DFT results

We ran HSE06 on r2SCAN geometries on an O atom (bonded to 3 In and 1 Zn; to 2 In and 2 Zn without the defect; 2.27 Å from the defect) at an O vacancy (charge 0; the missing O was bonded to 2 In and 2 Zn; nearest metals In at 1.4 Å, Zn at 1.8 Å, In at 2.4 Å, Zn at 2.8 Å and In at 3.8 Å) in InGaZnO4 in the amorphous state (remark: such values missed their lab check; a learned potential made the glass) and found that its quadrupole coupling C_Q of ¹⁷O is -3.86 MHz.
When an O atom (bonded to 3 In and 1 Zn at 1.98 to 2.31 Å) in amorphous 2:2:1 indium-gallium-zinc oxide (defect-free, quenched sample 4) is calculated with HSE06 on r2SCAN geometries (remark: such values missed their lab check; a learned potential made the glass), the quadrupole coupling C_Q of ¹⁷O is 1.96 MHz.
When an O atom (bonded to 2 In and 1 Ga; 3.57 Å from the defect) at interstitial H (charge -1; as H on metal; nearest metals In at 1.7 Å, In at 3.1 Å, In at 3.3 Å, Ga at 3.6 Å and Zn at 3.7 Å) in amorphous In-Ga-Zn oxide (In:Ga:Zn = 3:1:2) is calculated with HSE06 on r2SCAN geometries (remark: such values missed their lab check; a learned potential made the glass; usually not the lowest form at this charge), the quadrupole coupling C_Q of ¹⁷O is 6.42 MHz.
We ran HSE06 on r2SCAN geometries on an O atom (bonded to 3 In and 1 Zn; 3.90 Å from the defect) at interstitial H (charge -1; as a hydroxyl; nearest metals In at 2.3 Å, Zn at 2.4 Å, In at 2.6 Å, In at 2.7 Å and In at 3.4 Å) in amorphous 4:1:1 indium-gallium-zinc oxide (remark: such values missed their lab check; a learned potential made the glass; it may ionize in a larger cell; metals trap two of the electrons, and in HSE06 such forms are almost never as stable as charge +1; includes a lasting rearrangement of the glass) and found that its quadrupole coupling C_Q of ¹⁷O is 2.30 MHz.
When an O atom (bonded to 2 In and 1 Ga; 2.89 Å from the defect) at an O vacancy holding one H (charge -1; as H on metal; the missing O was bonded to 3 In; nearest metals In at 1.7 Å, In at 2.1 Å, In at 2.3 Å, Ga at 3.0 Å and Zn at 3.1 Å) in amorphous 4:2:3 indium-gallium-zinc oxide is calculated with LAK on r2SCAN geometries (remark: such values missed their lab check; a learned potential made the glass; it may ionize in a larger cell; metals trap two of the electrons, and in HSE06 such forms are almost never as stable as charge +1), the quadrupole coupling C_Q of ¹⁷O is 5.01 MHz.
When an O atom (bonded to 2 Ga and 2 Zn; 2.91 Å from the defect) at interstitial H (charge -1; as a hydroxyl; nearest metals Zn at 2.3 Å, Ga at 2.3 Å, Ga at 2.5 Å, Ga at 3.2 Å and Zn at 3.3 Å) in a-GaZnO (Ga:Zn = 1:1) is calculated with HSE06 on r2SCAN geometries (remark: such values missed their lab check; a learned potential made the glass; it may ionize in a larger cell; metals trap two of the electrons, and in HSE06 such forms are almost never as stable as charge +1; includes a lasting rearrangement of the glass), the quadrupole coupling C_Q of ¹⁷O is -1.62 MHz.
We ran r2SCAN with semicore states on an O atom (bonded to 1 In and 2 Ga at 1.81 to 2.22 Å) in amorphous In-Ga oxide (In:Ga = 1:1) (defect-free, quenched sample 4) (remark: such values missed their lab check; a learned potential made the glass) and found that its quadrupole coupling C_Q of ¹⁷O is 5.97 MHz.
We ran LAK on r2SCAN geometries on an O atom (bonded to 3 In and 1 Zn at 2.04 to 2.33 Å) in amorphous In-Ga-Zn oxide (In:Ga:Zn = 2:1:2) (defect-free, quenched sample 4) (remark: such values missed their lab check; a learned potential made the glass) and found that its quadrupole coupling C_Q of ¹⁷O is 3.21 MHz.
When an O atom (bonded to 3 Ga; 1.59 Å from the defect) at interstitial H (charge -1; as a hydroxyl; nearest metals Ga at 2.5 Å, Ga at 2.5 Å, Ga at 2.8 Å, Ga at 3.0 Å and Ga at 3.0 Å) in amorphous Ga2O3 is calculated with LAK on r2SCAN geometries (remark: such values missed their lab check; a learned potential made the glass; metals trap two of the electrons, and in HSE06 such forms are almost never as stable as charge +1; includes a lasting rearrangement of the glass), the quadrupole coupling C_Q of ¹⁷O is 2.14 MHz.
We ran LAK on r2SCAN geometries on an O atom (bonded to 4 In at 2.16 to 2.29 Å) in amorphous 3:1:1 indium-gallium-zinc oxide (defect-free, quenched sample 4) (remark: such values missed their lab check; a learned potential made the glass) and found that its quadrupole coupling C_Q of ¹⁷O is 1.78 MHz.
When an O atom (bonded to 1 Ga and 3 Zn; 3.85 Å from the defect) at interstitial H (charge -1; as a hydroxyl; nearest metals Zn at 2.6 Å, Zn at 2.6 Å, Zn at 2.6 Å, Zn at 2.7 Å and Zn at 2.7 Å) in a-GaZnO (Ga:Zn = 2:1) is calculated with HSE06 on r2SCAN geometries (remark: such values missed their lab check; a learned potential made the glass; metals trap two of the electrons, and in HSE06 such forms are almost never as stable as charge +1; includes a lasting rearrangement of the glass), the quadrupole coupling C_Q of ¹⁷O is 3.98 MHz.
We ran LAK on r2SCAN geometries on an O atom (bonded to 1 In and 3 Zn; 2.48 Å from the defect) at an O vacancy holding one H (charge -1; as H on metal; the missing O was bonded to 1 In, 1 Ga and 1 Zn; nearest metals Ga at 1.7 Å, In at 2.1 Å, Zn at 2.5 Å, Ga at 2.9 Å and Ga at 3.1 Å) in amorphous 1:2:1 indium-gallium-zinc oxide (remark: such values missed their lab check; a learned potential made the glass; it may ionize in a larger cell; metals trap two of the electrons, and in HSE06 such forms are almost never as stable as charge +1) and found that its quadrupole coupling C_Q of ¹⁷O is 2.03 MHz.
When an O atom (bonded to 1 In, 1 Ga and 2 Zn at 1.86 to 2.32 Å) in amorphous 2:1:3 indium-gallium-zinc oxide (defect-free, quenched sample 2) is calculated with r2SCAN with semicore states (remark: such values missed their lab check; a learned potential made the glass; the sign means little, as η is near 1), the quadrupole coupling C_Q of ¹⁷O is -2.21 MHz.
We ran LAK on r2SCAN geometries on an O atom (bonded to 4 In; 2.80 Å from the defect) at an O vacancy holding two H (charge 0; as two H on metals; the missing O was bonded to 4 In; nearest metals In at 2.1 Å, In at 2.4 Å, In at 2.7 Å, In at 2.8 Å and In at 3.5 Å) in In2O3 in the amorphous state (remark: such values missed their lab check; a learned potential made the glass; includes a lasting rearrangement of the glass) and found that its quadrupole coupling C_Q of ¹⁷O is -2.28 MHz.
We ran LAK on r2SCAN geometries on an O atom (bonded to 4 In; to 3 In without the defect; 2.84 Å from the defect) at interstitial H (charge -1; as H on metal; nearest metals In at 1.8 Å, In at 2.0 Å, Ga at 2.4 Å, In at 2.9 Å and In at 3.5 Å) in amorphous In-Ga oxide (In:Ga = 3:1) (remark: such values missed their lab check; a learned potential made the glass; usually not the lowest form at this charge; includes a lasting rearrangement of the glass; the sign means little, as η is near 1) and found that its quadrupole coupling C_Q of ¹⁷O is -1.39 MHz.
When an O atom (bonded to 2 In and 1 Zn; 3.09 Å from the defect) at an O vacancy holding one H (charge +1; as H on metal; the missing O was bonded to 2 In and 2 Zn; nearest metals Zn at 1.9 Å, In at 2.1 Å, In at 2.5 Å, Zn at 3.0 Å and Ga at 3.4 Å) in amorphous In-Ga-Zn oxide (In:Ga:Zn = 1:1:2) is calculated with LAK on r2SCAN geometries (remark: such values missed their lab check; a learned potential made the glass), the quadrupole coupling C_Q of ¹⁷O is 5.07 MHz.
We ran DFT-r2SCAN on an O atom (bonded to 2 Ga and 1 Zn; 3.31 Å from the defect) at an O vacancy holding two H (charge +2; as one H on metal and a hydroxyl; the missing O was bonded to 1 Ga and 3 Zn; nearest metals Ga at 1.7 Å, Zn at 2.1 Å, Zn at 2.2 Å, Zn at 2.7 Å and Ga at 3.0 Å) in amorphous 1:3:2 indium-gallium-zinc oxide (remark: such values missed their lab check; a learned potential made the glass; includes a lasting rearrangement of the glass) and found that its quadrupole coupling C_Q of ¹⁷O is 6.10 MHz and its field-gradient asymmetry η is 0.88.
When an O atom (bonded to 3 In and 1 Zn; to 2 In and 1 Zn without the defect; 3.61 Å from the defect) at interstitial H (charge -1; as a hydroxyl; nearest metals In at 2.5 Å, Zn at 2.6 Å, In at 2.7 Å, In at 2.9 Å and In at 2.9 Å) in a-InZnO (In:Zn = 2:1) is calculated with DFT-r2SCAN (remark: such values missed their lab check; a learned potential made the glass; it may ionize in a larger cell; metals trap two of the electrons, and in HSE06 such forms are almost never as stable as charge +1; includes a lasting rearrangement of the glass), the quadrupole coupling C_Q of ¹⁷O is -2.48 MHz and the field-gradient asymmetry η is 0.47.
We ran DFT-r2SCAN on an O atom (bonded to 1 In and 3 Zn; 3.63 Å from the defect) at an O vacancy holding one H (charge +1; as H on metal; the missing O was bonded to 3 In; nearest metals In at 2.1 Å, In at 2.3 Å, In at 2.6 Å, In at 2.9 Å and In at 3.3 Å) in amorphous 5:1:6 indium-gallium-zinc oxide (remark: such values missed their lab check; a learned potential made the glass) and found that its quadrupole coupling C_Q of ¹⁷O is 1.43 MHz and its field-gradient asymmetry η is 0.63.
When an O atom (bonded to 3 Ga; 4.00 Å from the defect) at interstitial H (charge +1; as a hydroxyl; nearest metals Ga at 2.4 Å, Zn at 2.4 Å, Zn at 2.4 Å, Zn at 2.7 Å and Zn at 2.9 Å) in a-GaZnO (Ga:Zn = 1:2) is calculated with LAK on r2SCAN geometries (remark: such values missed their lab check; a learned potential made the glass; includes a lasting rearrangement of the glass), the quadrupole coupling C_Q of ¹⁷O is 5.31 MHz.
We ran LAK on r2SCAN geometries on an O atom (bonded to 2 In, 1 Ga and 1 Zn at 2.07 to 2.25 Å) in amorphous In-Ga-Zn oxide (In:Ga:Zn = 1:4:1) (defect-free, quenched sample 1) (remark: such values missed their lab check; a learned potential made the glass) and found that its quadrupole coupling C_Q of ¹⁷O is -1.48 MHz.
We ran DFT-r2SCAN on an O atom (bonded to 3 Ga and 1 Zn; to 2 Ga and 1 Zn without the defect; 3.00 Å from the defect) at interstitial H (charge -1; as H on metal; nearest metals Zn at 1.6 Å, Ga at 2.4 Å, Zn at 2.8 Å, Zn at 2.9 Å and Zn at 3.0 Å) in amorphous 1:3:6 indium-gallium-zinc oxide (remark: such values missed their lab check; a learned potential made the glass; usually not the lowest form at this charge) and found that its quadrupole coupling C_Q of ¹⁷O is -2.89 MHz and its field-gradient asymmetry η is 0.76.
We ran HSE06 on r2SCAN geometries on an O atom (bonded to 2 In, 1 Ga and 1 Zn; 3.67 Å from the defect) at an O vacancy holding one H (charge +1; as H on metal; the missing O was bonded to 1 In and 3 Zn; nearest metals Zn at 1.7 Å, Zn at 1.9 Å, In at 2.2 Å, Zn at 2.5 Å and Ga at 3.6 Å) in amorphous In-Ga-Zn oxide (In:Ga:Zn = 1:1:4) (remark: such values missed their lab check; a learned potential made the glass) and found that its quadrupole coupling C_Q of ¹⁷O is -3.05 MHz.
We ran HSE06 on r2SCAN geometries on an O atom (bonded to 2 Ga and 2 Zn; 3.93 Å from the defect) at an O vacancy (charge 0; the missing O was bonded to 1 Ga and 2 Zn; nearest metals Ga at 1.6 Å, Zn at 1.7 Å, Zn at 1.8 Å, In at 3.0 Å and Ga at 3.4 Å) in amorphous 5:1:3 indium-gallium-zinc oxide (remark: such values missed their lab check; a learned potential made the glass) and found that its quadrupole coupling C_Q of ¹⁷O is 3.28 MHz.